Calculated properties

Within transition-state theory on HSE06-D3(BJ)//r2SCAN+rVV10 with a CCSD(T) cluster correction, the reaction O-SiH2Me* + H2O → O-SiHMe(OH)* + H2 (co-reactant's ligand exchange; following O-H* + SiH3Me → O-SiH2Me* + H2; the grafted Si is bonded to one O of the surface) on a-SiO2 surface with an areal OH density of 4.1 × 10¹⁴ cm⁻² (cell area 1.45 nm²) (remark: r2SCAN+rVV10 missed its lab check on barriers; one patch of a glass that a learned potential made) is found to have a log_10 k(300 °C) for barrier crossing by the adsorbed reactant (k in s⁻¹) of -1.5 and a log_10 k(400 °C) for barrier crossing by the adsorbed reactant (k in s⁻¹) of 0.3.